First-principles data

We ran HSE06 on r²SCAN+rVV10 geometries on a slab model of the antipolar orthorhombic Pbca Hf$_{0.5}$Zr$_{0.5}$O$_{2}$ (100) surface (free-standing, 6 cation layers) (indices defined for lattice constants 10.0, 5.2, 5.1 Å, hafnium and zirconium occupying alternate planes, double-sided adsorption with 4 H$_{2}$O per side in a 27 Å² cell) (remark: not checked against measurements; some molecules are loosely bound and turn easily; sensitive to the arrangement of H) and found that its magnitude of the vacuum potential step across the slab is 0.01 eV and its ionization energy shift with respect to the bare film (referenced to the bulk band edge, average of both faces) is 0.19 eV. We ran r²SCAN+rVV10 on a free-standing (010) film of 6 cation layers cut from polar orthorhombic (Pca21) HfO2 (polar axis c, with 2 HF taken up on each face per 26 Å² cell) (remark: not checked against measurements; sensitive to the arrangement of H) and found that its magnitude of the vacuum potential step across the slab is 0.00 eV and its ionization energy shift with respect to the bare film (referenced to the bulk band edge, average of both faces) is 0.04 eV. When a free-standing (111) slab of monoclinic (P21/c) ZrO$_{2}$ with 5 cation layers (each surface carrying 3 added H$_{2}$O per 49 Å²) is calculated with LDA on r²SCAN+rVV10 geometries (remark: not checked against measurements; sensitive to the arrangement of H), the magnitude of the vacuum potential step across the slab is 0.00 eV.